First-principles data

Within DFT-HSE06, TaMoO₄ (P-1, no. 2) is found to have an average volume per atom of 11.6 Å³/atom. Within DFT-r2SCAN, RbAlTiO₄ (Pna2₁, no. 33) is found to have an average volume per atom of 17.0 Å³/atom. Within PBE0, TlCa₁₅YSi₇O₃₂ (Pm, no. 6) (spin polarization neglected) is found to have an average volume per atom of 14.0 Å³/atom. Sr₂MgHgP₂F₂ (P-4m2, no. 115) was studied in r²SCAN+rVV10, where its average volume per atom equals 19.6 Å³/atom.